First-principles data

r2SCAN with semicore states gives a Zn atom (bonded to 4 O at 1.92 to 2.04 Å) in amorphous InGaZnO4 of low density (4.75 g/cm³) (defect-free, quenched sample 7) (remark: such values missed their lab check; a learned potential made the glass) a ⁶⁷Zn NQCC (C_Q) of -16.6 MHz.